{"formula": "barium iron tantalate", "sg": "Fm-3m", "xc": "PBEsol+U+SOC", "remark": "not the ground state", "magnetic moment [μB per atom]": 0.50}
{"formula": "CrAu4", "sg": "C2/m", "case": "+1.5% biaxial strain in the (001) plane", "xc": "HISS", "magnetic moment [μB per atom]": 0.00}
{"formula": "Fe2PtPd", "sg": "P4/mmm", "xc": "DFT-LDA", "magnetic moment [μB per atom]": 1.54}
{"formula": "MoSn2Se6", "sg": "C2/m", "xc": "HSE", "magnetic moment [μB per atom]": 0.22}
{"formula": "BaOsAsO6", "sg": "P312", "xc": "r2SCAN+rVV10", "remark": "not the ground state", "magnetic moment [μB per atom]": 0.33}
{"formula": "MnCo2Pb", "sg": "Fm-3m", "xc": "revTPSS", "magnetic moment [μB per atom]": 1.29}
{"formula": "ordered Ba0.5Sr0.5NiO3", "sg": "Fm-3m", "xc": "HSE12s", "remark": "doubtful", "magnetic moment [μB per atom]": 0.00}
{"formula": "MgPt2Ni", "sg": "Cmmm", "case": "+6.75% shear strain between [010] and [100]", "xc": "DFT-LDA", "magnetic moment [μB per atom]": 0.00}